First-principles data

DFT-PBEsol predicts that Ag_Cu substitutional defect at the θ-CuAl₂ (211) twin interface (boundary loaded with 1.36 solute atoms per nm²) (remark: not checked against measurements; may include another fault beside the boundary) has a segregation energy at the most favorable site relative to the corresponding bulk CuAl₂ site, negative if segregating of -0.14 eV.